Calculated properties

- Rb$_2$VO$_2$F$_3$ (Pnma): r2SCAN electron density of states mass 15 m_e, effective density of conduction states at 300 K 1.4e+21 per cm³, distance to the next conduction band 0.00 eV, hole mass 6.0 m_e, hole density of states mass 6.9 m_e, effective density of valence states at 300 K 4.6e+20 per cm³
- RbHo(SeO$_4$)$_2$ (P$\bar{3}$): r2SCAN electron density of states mass 0.60 m_e, effective density of conduction states at 300 K 1.2e+19 per cm³, distance to the next conduction band 1.22 eV, hole mass 10 m_e, hole density of states mass 18 m_e, effective density of valence states at 300 K 2e+21 per cm³
- Na$_3$CeSc$_2$S$_6$ (C2/m): r2SCAN electron density of states mass 1.0 m_e, effective density of conduction states at 300 K 2.7e+19 per cm³, distance to the next conduction band of its spin 0.20 eV, distance to the conduction bottom of the other spin 0.05 eV, hole density of states mass 22 m_e, effective density of valence states at 300 K 2.6e+21 per cm³
- Cs$_3$Yb(SO$_4$)$_3$ (Cc): r2SCAN electron density of states mass 22 m_e, effective density of conduction states at 300 K 2.7e+21 per cm³, distance to the next conduction band of its spin 4.90 eV, hole density of states mass 21 m_e, effective density of valence states at 300 K 2.4e+21 per cm³, distance to the next valence band of its spin 0.05 eV
- InGa$_2$I$_3$ (I4/mmm): r2SCAN+rVV10 electron density of states mass 0.76 m_e, effective density of conduction states at 300 K 1.7e+19 per cm³, distance to the next conduction band 0.26 eV, hole mass 0.26 m_e, hole density of states mass 0.66 m_e, effective density of valence states at 300 K 1.4e+19 per cm³
- Ba$_3$In$_2$O$_5$Te (P4/mmm): r2SCAN electron density of states mass 0.21 m_e, effective density of conduction states at 300 K 2.4e+18 per cm³, distance to the next conduction band 1.71 eV, hole mass 0.82 m_e, hole density of states mass 5.2 m_e, effective density of valence states at 300 K 3e+20 per cm³
- CsRbFeF$_6$ (I$\bar{4}$m2): r2SCAN+U electron density of states mass 2.5 m_e, effective density of conduction states at 300 K 9.9e+19 per cm³, distance to the conduction bottom of the other spin 1.82 eV, hole mass 13 m_e, hole density of states mass 10 m_e, effective density of valence states at 300 K 8e+20 per cm³
- wolframite-type FeVO4 (P2/c): r2SCAN+U electron density of states mass 4.4 m_e, effective density of conduction states at 300 K 2.3e+20 per cm³, distance to the next conduction band of its spin 0.04 eV, hole mass 1.9 m_e, hole density of states mass 3.0 m_e, effective density of valence states at 300 K 1.3e+20 per cm³
- perovskite SrTaO2N (I4/mcm): r2SCAN electron density of states mass 0.99 m_e, effective density of conduction states at 300 K 2.5e+19 per cm³, distance to the next conduction band 0.01 eV, hole mass 0.41 m_e, hole density of states mass 0.88 m_e, effective density of valence states at 300 K 2.1e+19 per cm³
- Ce$_2$OS$_2$ (Pnma): r2SCAN electron density of states mass 0.80 m_e, effective density of conduction states at 300 K 1.8e+19 per cm³, distance to the next conduction band of its spin 0.00 eV, distance to the conduction bottom of the other spin 0.32 eV, hole density of states mass 22 m_e, effective density of valence states at 300 K 2.6e+21 per cm³
- C$_{10}$H$_{14}$CuN$_2$O$_6$Se (P$\bar{1}$): r2SCAN+rVV10 electron density of states mass 22 m_e, effective density of conduction states at 300 K 2.6e+21 per cm³, distance to the next conduction band of its spin 0.12 eV, hole density of states mass 19 m_e, effective density of valence states at 300 K 2.1e+21 per cm³, distance to the next valence band of its spin 0.26 eV
- C$_{12}$H$_{18}$S$_6$ (R$\bar{3}$): r2SCAN+rVV10 electron density of states mass 12 m_e, effective density of conduction states at 300 K 9.9e+20 per cm³, distance to the next conduction band 0.00 eV, hole mass 6.5 m_e, hole density of states mass 12 m_e, effective density of valence states at 300 K 1.1e+21 per cm³
- KYbP$_2$O$_7$·2H$_2$O (P2$_1$/c): r2SCAN electron density of states mass 10 m_e, effective density of conduction states at 300 K 8e+20 per cm³, distance to the next conduction band of its spin 0.00 eV, distance to the conduction bottom of the other spin 4.60 eV, hole mass 43 m_e, hole density of states mass 11 m_e
- K$_3$Ce$_3$ThSe$_8$ (R$\bar{3}$m): r2SCAN+rVV10 electron density of states mass 12 m_e, effective density of conduction states at 300 K 1e+21 per cm³, distance to the next conduction band of its spin 0.00 eV, distance to the conduction bottom of the other spin 0.04 eV, hole density of states mass 20 m_e, effective density of valence states at 300 K 2.3e+21 per cm³
- Y(CO$_3$)F (P$\bar{6}$2m): r2SCAN electron density of states mass 4.1 m_e, effective density of conduction states at 300 K 2e+20 per cm³, distance to the next conduction band 0.07 eV, hole mass 2.5 m_e, hole density of states mass 9.0 m_e, effective density of valence states at 300 K 6.8e+20 per cm³
- Li$_3$LaY$_2$Te$_6$ (C2/m): r2SCAN+rVV10 electron density of states mass 1.1 m_e, effective density of conduction states at 300 K 2.9e+19 per cm³, distance to the next conduction band 0.33 eV, hole mass 0.61 m_e, hole density of states mass 1.4 m_e, effective density of valence states at 300 K 4.2e+19 per cm³
- Rb$_3$Lu(BO$_3$)$_2$ (P$\bar{3}$m1): r2SCAN electron density of states mass 0.56 m_e, effective density of conduction states at 300 K 1e+19 per cm³, distance to the next conduction band 2.27 eV, hole mass 2.5 m_e, hole density of states mass 4.2 m_e, effective density of valence states at 300 K 2.1e+20 per cm³
- C$_6$H$_7$NO$_3$S (Pca2$_1$): r2SCAN+rVV10 electron density of states mass 4.5 m_e, effective density of conduction states at 300 K 2.4e+20 per cm³, distance to the next conduction band 0.00 eV, hole mass 18 m_e, hole density of states mass 19 m_e, effective density of valence states at 300 K 2.1e+21 per cm³
- KSn$_2$VF$_8$ (P$\bar{1}$): r2SCAN+U+rVV10 electron density of states mass 13 m_e, effective density of conduction states at 300 K 1.2e+21 per cm³, distance to the next conduction band of its spin 1.20 eV, distance to the conduction bottom of the other spin 0.95 eV, hole mass 23 m_e, hole density of states mass 12 m_e
- Tl$_2$Ag(CO$_3$)$_2$ (C2/m): r2SCAN electron density of states mass 3.3 m_e, effective density of conduction states at 300 K 1.5e+20 per cm³, distance to the next conduction band of its spin 3.30 eV, hole mass 0.54 m_e, hole density of states mass 4.4 m_e, effective density of valence states at 300 K 2.3e+20 per cm³
- SnS (P4/m): r2SCAN+rVV10 electron density of states mass 1.3 m_e, effective density of conduction states at 300 K 3.9e+19 per cm³, distance to the next conduction band 0.62 eV, hole mass 2.1 m_e, hole density of states mass 3.2 m_e, effective density of valence states at 300 K 1.4e+20 per cm³ [expt.: SnS (orthorhombic, Pnma): hole mass = 0.95 m_e (density-of-states)]
- La$_2$(C$_3$H$_2$O$_6$)$_3$·6H$_2$O (R32): r2SCAN+rVV10 electron density of states mass 15 m_e, effective density of conduction states at 300 K 1.5e+21 per cm³, distance to the next conduction band 0.00 eV, hole mass 4.2 m_e, hole density of states mass 6.1 m_e, effective density of valence states at 300 K 3.8e+20 per cm³
- Ba$_2$ScPuO$_6$ (P$\bar{1}$): r2SCAN electron density of states mass 30 m_e, effective density of conduction states at 300 K 4.1e+21 per cm³, distance to the next conduction band of its spin 0.40 eV, hole mass 3.8 m_e, hole density of states mass 5.1 m_e, effective density of valence states at 300 K 2.9e+20 per cm³
- Na$_4$BaHg$_3$F$_{12}$ (Im$\bar{3}$): r2SCAN electron density of states mass 0.70 m_e, effective density of conduction states at 300 K 1.5e+19 per cm³, distance to the next conduction band 1.70 eV, distance to the next valence band 0.00 eV
- TlSc$_3$(BO$_3$)$_4$ (R32): r2SCAN electron density of states mass 0.77 m_e, effective density of conduction states at 300 K 1.7e+19 per cm³, distance to the next conduction band 3.67 eV, hole mass 5.6 m_e, hole density of states mass 11 m_e, effective density of valence states at 300 K 9.6e+20 per cm³
- Na3Y(BO3)2 (P21/c): r2SCAN electron density of states mass 0.56 m_e, effective density of conduction states at 300 K 1.1e+19 per cm³, distance to the next conduction band 0.97 eV, hole mass 24 m_e, hole density of states mass 13 m_e, effective density of valence states at 300 K 1.2e+21 per cm³
- CeOs$_4$P$_{12}$ (Im$\bar{3}$): r2SCAN electron density of states mass 12 m_e, effective density of conduction states at 300 K 1.1e+21 per cm³, distance to the next conduction band of its spin 0.00 eV, hole mass 0.32 m_e, hole density of states mass 0.30 m_e, effective density of valence states at 300 K 4.1e+18 per cm³
- K$_2$Pt(CO$_3$)$_2$ (C2/m): r2SCAN electron density of states mass 3.9 m_e, effective density of conduction states at 300 K 1.9e+20 per cm³, distance to the next conduction band 2.95 eV, hole mass 3.4 m_e, hole density of states mass 11 m_e, effective density of valence states at 300 K 9.6e+20 per cm³
- Na2NpBr6 (P42/mnm): r2SCAN+rVV10 electron density of states mass 14 m_e, effective density of conduction states at 300 K 1.2e+21 per cm³, distance to the next conduction band of its spin 0.01 eV, distance to the conduction bottom of the other spin 0.98 eV, hole mass 38 m_e, hole density of states mass 9.1 m_e
- BaAgScTe$_3$ (Cmcm): r2SCAN+rVV10 electron density of states mass 0.86 m_e, effective density of conduction states at 300 K 2e+19 per cm³, distance to the next conduction band 0.08 eV, hole mass 0.39 m_e, hole density of states mass 0.44 m_e, effective density of valence states at 300 K 7.3e+18 per cm³
- Ca2LaFe2GaO8 (Pm): r2SCAN+U electron density of states mass 10 m_e, effective density of conduction states at 300 K 8.1e+20 per cm³, distance to the next conduction band of its spin 0.03 eV, hole mass 1.8 m_e, hole density of states mass 5.7 m_e, effective density of valence states at 300 K 3.4e+20 per cm³
- Na$_4$Tb$_3$PuS$_8$ (R$\bar{3}$m): r2SCAN electron density of states mass 10 m_e, effective density of conduction states at 300 K 8.5e+20 per cm³, distance to the next conduction band of its spin 0.02 eV, hole density of states mass 20 m_e, effective density of valence states at 300 K 2.2e+21 per cm³, distance to the next valence band of its spin 0.14 eV